DFT results

Q: What does r²SCAN+rVV10 give for a N substitutional on O (site 1 of 4) in CoP$_{2}$O$_{7}$ (space group C2) (1 out of 21)?
A: The net μ$_{spin}$ per cell is 14 μB and the largest single-site spin moment (m$_{max}$) is 3.280 μB.

Q: What does DFT-r2SCAN give for GaCu$_{2}$AuMg$_{4}$ (space group C2/m)?
A: The calculated band gap is 0.00 eV.

Q: What does SevenNet-l3i5 (machine-learned potential) give for KAgZrF6 (space group P312)?
A: The G$_{VRH}$ is 7.73 GPa, the VRH-averaged elastic modulus E is 20.65 GPa, the single-crystal elastic constant C11 is 40.64 GPa, the single-crystal elastic constant C12 is 26.32 GPa, the single-crystal elastic constant C13 is 14.70 GPa and the single-crystal elastic constant C33 is 19.04 GPa.

Task: estimate the DFT-r2SCAN result for Te substituting for Se in La4PtSeS2 (space group P2/m) (1 in 4).
Answer: ΔE$_{sub}$ 1.17 eV

Q: What does DFT-HSE06 give for the (010) TiRb$_{2}$F$_{5}$ surface (space group Immm) (film thickness 9.5 Å) (remark: doubtful)?
A: The conduction band minimum below the vacuum level is 3.12 eV.

Q: What does DFT-r2SCAN give for the (11-20) surface of CaPdCuZn (space group R3m) (8.5 Å film)?
A: The ⟨d$_{NN}$⟩ is 2.578 Å, the slab thickness d between the centres of the outermost atoms is 6.405 Å and the shortest interatomic distance d$_{min}$ is 2.469 Å.

Task: estimate the rVV10 result for a neutral Nb monovacancy (site 1 of 2) in body-centered tetragonal NbO$_{2}$ (space group I4$_{1}$/a) (48-atom supercell, Nb-rich conditions) (remark: doubtful: it includes the strain energy of another functional's geometry).
Answer: formation energy 2.91 eV

Task: estimate the N12 result for the (110) surface of Y2ZnAl (space group P4/mmm) (10.0 Å film) (remark: doubtful: it includes the strain energy of another functional's geometry).
Answer: γ$_{surf}$ 1.32 J m-2

Q: What does r²SCAN+D3(BJ) give for a neutral Ti vacancy (6-fold site) in Ti3C2As (space group P63/mmc) (48-atom cell)?
A: The electronic density of states near the Fermi level (within about 0.4 eV) is 0.396 states/eV per atom.

Task: estimate the HSEsol+SOC result for a (0001) slab of In$_{2}$AgNi$_{2}$ (thickness t ≈ 10 Å (ordered-cell indices), Pd substitution at the outermost In sites).
Answer: calculated band gap 0.00 eV

Task: estimate the DFT-r2SCAN result for a Br substitutional on S in AgPt$_{2}$S$_{4}$ (space group I4$_{1}$/amd) (1 out of 16).
Answer: lattice parameter along the a axis 7.262 Å, c 10.44 Å, mean dopant-site bond length (CN = 4) 2.817 Å and relative change in volume per atom 1.554 %

Q: What does PET-OMat-S (machine-learned potential) give for W4Mo4Cr (space group Fmmm) (remark: without LO-TO splitting)?
A: The highest Γ-point phonon frequency is 259 cm⁻¹.